First-principles data

At the one-shot HSE06 on r2SCAN+rVV10 orbitals and geometries level, a free-standing (101) film of 2 cation layers cut from tetragonal (P42/nmc) HfO2 (indexed on a 3.6 × 3.6 × 5.2 Å cell, with 4 × (O replaced by 2 F) on each face per 45 Å² cell) (remark: not checked against measurements; the film left that phase as it relaxed, and what it became depends on the search; the phase may yet survive in DFT) shows a surface excess energy per unit area, averaged over the top and bottom surfaces and referenced to the crystal and free HF and H2O at 0 K of -1.160 J/m2, an energy with respect to the bulk monoclinic (P21/c) phase and isolated HF and H2O molecules at 0 K of -653.8 meV per cation and a formation energy of the F-substituted slab from the clean slab and HF with loss of H2O, per O replaced by 2 F (negative if favourable) of -1.605 eV.

According to r2SCAN+rVV10, a freestanding (100)-oriented tetragonal Hf0.5Zr0.5O2 (P42/nmc) thin film with a thickness of 8 cation layers (orientation referred to a 3.6 Å × 3.6 Å × 5.2 Å cell, cation planes alternately Hf and Zr, 1 surface O replaced 1:1 with NH per 37 Å² on each face) (remark: not checked against measurements; the film left that phase as it relaxed, and what it became depends on the search) has a surface excess energy per unit area, averaged over the top and bottom surfaces and referenced to the crystal and free NH3 and H2O at 0 K of 2.122 J/m2 and an energy with respect to the bulk monoclinic (P21/c) phase and isolated NH3 and H2O molecules at 0 K of 708.7 meV per cation.

At the r2SCAN+rVV10 level, a freestanding (100)-oriented ZrO2 thin film 3 cation layers thick, cut from the ferroelectric orthorhombic Pca2_1 phase (polar axis [001], no adsorbates) (remark: not checked against measurements; the film left that phase as it relaxed, and what it became depends on the search) shows a slab energy in excess of the bulk crystal divided by the total area of both surfaces of 1.648 J/m2, an energy above the bulk monoclinic (P21/c) polymorph of 917.5 meV per cation and an absolute electrostatic potential energy difference between the vacuum regions on either side of the slab of 0.01 eV.